Neutral H_i in Si3CO8 (C2) (24-atom simulation cell) was studied in r²SCAN, where its net spin magnetic moment per cell equals 1 μ_B and its largest local magnetic moment (spin contribution) equals 0.435 μ_B.
Within GGA-PBEsol, neutral V_O (next to 2 Ta) in K2TaNbO6 (P4/mmm) (30-atom simulation cell) (remark: doubtful: the moment doesn't fit the electron count, so bands are partly filled on this k-mesh) is found to have a net spin magnetic moment per cell of 0.763 μ_B and a largest local magnetic moment (spin contribution) of 0.078 μ_B.
A neutral N-on-Al antisite in a sheet of AlN (32-atom cell) was studied in GGA-PBE (remark: doubtful), where its net spin magnetic moment per cell equals 0.500 μ_B and its largest local magnetic moment (spin contribution) equals 0.175 μ_B.
Cl_O (next to 2 P) in cubic ZrP2O7 (Pa-3) (site fraction 1/28) was studied in LAK, where its net spin magnetic moment per cell equals 1 μ_B and its largest local magnetic moment (spin contribution) equals 0.282 μ_B.
Sn_P (site 4 of 7) in Ga3Al4P7 (R3m) (Sn doping level: 14.3%) was studied in GGA-PBEsol (remark: doubtful), where its net spin magnetic moment per cell equals 0.303 μ_B and its largest local magnetic moment (spin contribution) equals 0.062 μ_B.
Within GGA-PBE, neutral Zn_In in InGaZnO4 (R3m) (28-atom simulation cell) is found to have a net spin magnetic moment per cell of 0.995 μ_B and a largest local magnetic moment (spin contribution) of 0.115 μ_B.
Neutral H_i in H2MnO2 (C2/m) (30-atom simulation cell) was studied in rev-vdW-DF2 (remark: doubtful), where its net spin magnetic moment per cell equals 0.048 μ_B and its largest local magnetic moment (spin contribution) equals 4.421 μ_B.
Within r²SCAN+rVV10, In_Sn in SnS2 (I41/amd) (site fraction 1/8) is found to have a net spin magnetic moment per cell of 1 μ_B and a largest local magnetic moment (spin contribution) of 0.113 μ_B.